Computed values

one-shot HSE06 on r2SCAN+rVV10 orbitals and geometries gives a free-standing (-101) film of 8 cation layers cut from monoclinic (P21/c) HfO2 (with 3 HF taken up on each face per 35 Å² cell) (remark: not checked against measurements; sensitive to the arrangement of H; the k-mesh can miss a band edge) an electron affinity from the bulk CBM, averaged over both surfaces of 3.00 eV.
HSE06 on r2SCAN+rVV10 geometries predicts that an M-phase (P21/c) Hf₀.₅Zr₀.₅O₂ (100) film with 6 layers of metal ions and vacuum on both sides (1 H₂O adsorbed on each side of the slab per 27 Å² cell, alternating Hf and Zr cation planes) (remark: not checked against measurements; sensitive to the arrangement of H; the k-mesh can miss a band edge) has an electron affinity from the bulk CBM, averaged over both surfaces of 2.33 eV.